Calculated properties

r²SCAN+rVV10 run on amorphous SiO₂ surface bearing 4.1 OH per square nanometer, etch step (*O)3SiF + PF5(g) → (*O)2SiF2 + *OPF4 (PF5 breaking the Si-O back bond), central Si with r(Si–F) = 1.56 Å and r(Si–O) = 1.61, 1.62, 1.63 Å before reaction, scissile bond 1.61 Å, A_cell = 1.45 nm² (remark: one patch of a glass that a learned potential made; one site of one small amorphous model; the surface is metastable, as it has a lower form) finished: μ⊥(products adsorbed) − μ⊥(initial surface) per cell, positive toward the vacuum = 0.02 e Å
LAK on r²SCAN geometries run on amorphous InGaZnO4 of low density (4.75 g/cm³), In atom (bonded to 4 O at 2.05 to 2.07 Å), defect-free, quenched sample 2 (remark: such values missed their lab check, which had only other elements; a learned potential made the glass) finished: indium-115 quadrupolar coupling C_Q = 122 MHz